[PBE0-D3(BJ) on r²SCAN+rVV10 geometries] vitreous TiSi2O6, one CH4 molecule, lowest-energy solute site in one amorphous cell, centred 2.75 Å from the nearest atom of the solute-free host, minimum solute–host separation r(H–O) = 2.48 Å (remark: not checked against measurements; a learned potential made the glass; bonds of the glass change; counted from a lower form of the glass): solution energy (from the free gas, negative if bound) = 0.01 eV
[r2SCAN] excess Ag atom in non-crystalline Ga2O3, charge state +2, E_F at midgap, averaged over the lowest-energy site of each cell (remark: not checked against measurements; a learned potential made the glass): solution energy (against bulk Ag) = 0.94 eV, solution energy (against a free Ag atom) = -1.93 eV
[r2SCAN] Ni2Si (Pnma), Ta_{Ni} defect, lowest-energy inequivalent site (remark: not checked against measurements): solution energy (against bulk Ta and bulk Ni) = 1.17 eV
[r2SCAN] excess Be atom in non-crystalline W36Si14N50, atom relaxed after insertion at the largest voids, unweighted mean over sites (remark: not checked against measurements; a learned potential made the glass): solution energy (against bulk Be) = -0.89 eV
[r2SCAN] Ti2AlN (P63/mmc), B trapped at a vacancy of Al, B coordinated by 6 Al and 6 Ti, vacancy formation energy included, B from B2H6 releasing H2, removed Al referenced to elemental Al (remark: not checked against measurements): solution energy (without zero-point energy) = 2.44 eV, solution energy (with zero-point energy) = 2.03 eV
[r2SCAN] RuSi (Pm-3m), Pd_{Si} defect, rich limits from the elemental reference phases or the onset of spontaneous vacancy formation, neglecting secondary compound phases (remark: not checked against measurements; may not be converged with the cell's size): solution energy (Ru-rich, Pd from bulk Pd) = 1.43 eV, solution energy (Si-rich, Pd from bulk Pd) = 1.70 eV
[RPBE on r²SCAN geometries] NbAl3 (I4/mmm), Sb_{Al} defect, lowest-energy inequivalent site (remark: not checked against measurements): solution energy (against bulk Sb and bulk Al) = 1.27 eV
[r2SCAN] Nb4N3 (I4/mmm), Si_{N} defect, most stable of the symmetry-inequivalent sites, chemical-potential limits from the pure elements or the onset of spontaneous vacancies, other compounds neglected (remark: not checked against measurements): solution energy (Nb-rich, Si from bulk Si) = 2.93 eV, solution energy (N-rich, Si from bulk Si) = 5.10 eV
[PBEsol on rescaled r²SCAN geometries] NbC (Fm-3m), N_{i} defect, preferred site, N from NH3 with H2 evolution (remark: not checked against measurements; the defect's cell may have distorted, which slightly raises its energy): solution energy (without zero-point energy) = 4.77 eV, solution energy (with zero-point energy from r2SCAN) = 4.34 eV
[r2SCAN] excess Au atom in non-crystalline NbN, atom relaxed after insertion at the largest voids, unweighted mean over sites (remark: not checked against measurements; a learned potential made the glass; the glass settled further at some sites): solution energy (against bulk Au) = 1.54 eV
[PBEsol on r²SCAN geometries] ZrC (Fm-3m), Cd_{Zr} defect (remark: not checked against measurements): solution energy (against bulk Cd and bulk Zr) = 7.01 eV
[r2SCAN] TiSi (Pnma), vanadium-for-Ti substitution (remark: not checked against measurements): solution energy (against bulk V and bulk Ti) = 0.86 eV
[PBEsol on r²SCAN geometries] IrSi (Pnma), Re on Si's site, rich limits set by the pure elements or spontaneous vacancies, ignoring other compounds (remark: not checked against measurements): solution energy (Ir-rich, Re from bulk Re) = 1.99 eV, solution energy (Si-rich, Re from bulk Re) = 3.44 eV
[PBEsol on r²SCAN geometries] TaC (Fm-3m), Re on Ta's site, rich limits set by the pure elements or spontaneous vacancies, ignoring other compounds (remark: not checked against measurements): solution energy (Ta-rich, Re from bulk Re) = 1.93 eV, solution energy (C-rich, Re from bulk Re) = 1.50 eV
[rev-vdW-DF2 on r²SCAN+rVV10 geometries] amorphous SiO2 with one OH group per six Si atoms (Si36O75H6 model), one Cl2 molecule, lowest-energy solute site in one amorphous cell, centred 3.11 Å from the nearest atom of the solute-free host, minimum solute–host separation r(Cl–O) = 2.66 Å (remark: not checked against measurements; the glass is a bond-switching model): solution energy (from the free gas, negative if bound) = -0.49 eV
[RPBE on r²SCAN geometries] NbB2 (P6/mmm), Li on Nb's site (remark: not checked against measurements): solution energy (against bulk Li and bulk Nb) = 0.24 eV
[optB86b-vdW on r²SCAN geometries] ZrSi2 (Cmcm), Fe_{i} defect (remark: not checked against measurements): solution energy (against bulk Fe) = -1.02 eV
[optB86b-vdW on r²SCAN geometries] TiAlN2 (I41/amd), Sb_{Ti} defect, ordered phase of the alloy (remark: not checked against measurements): solution energy (against bulk Sb and bulk Ti) = 8.16 eV
[r2SCAN] Ta4N3 (I4/mmm), interstitial Mg, vacancy-ordered rock-salt structure (remark: not checked against measurements; the ideal crystal is unstable in this method): solution energy (against bulk Mg) = 7.95 eV
[r2SCAN] TaN (P-6m2), Fe_{N} defect (remark: not checked against measurements; may not be converged with the cell's size): solution energy (against bulk Fe and N2) = 9.74 eV
[PBEsol on rescaled r²SCAN geometries] VN (P-6m2), Cl trapped at a vacancy of N, Cl neighboring 6 V and 8 N, vacancy creation included, reference states: Cl2(g) for added Cl, elemental nitrogen for removed N (remark: not checked against measurements): solution energy (without zero-point energy) = 4.03 eV, solution energy (with zero-point energy from r2SCAN) = 4.10 eV
[r²SCAN+rVV10] SiOₓ (amorphous, x = 1.5, cell formula Si44O66), one N2 molecule, lowest-energy solute site in one amorphous cell, centred 3.29 Å from the nearest atom of the solute-free host, minimum solute–host separation r(N–O) = 3.18 Å (remark: not checked against measurements; the glass is a bond-switching model): solution energy (from the free gas, negative if bound) = -0.33 eV, zero-point correction to the solution energy = 0.02 eV
[RPBE on r²SCAN geometries] TiSi2 (Cmcm), In_{i} defect (remark: not checked against measurements; a lower, disordered structure isn't counted; it pushes an atom of Si off its site): solution energy (against bulk In) = 5.65 eV
[r2SCAN] excess Fe atom in non-crystalline Al2O3, total cell charge 0, mean over cells of the lowest-energy site (remark: not checked against measurements; a learned potential made the glass): solution energy (against bulk Fe) = 3.37 eV, solution energy (against a free Fe atom) = -1.26 eV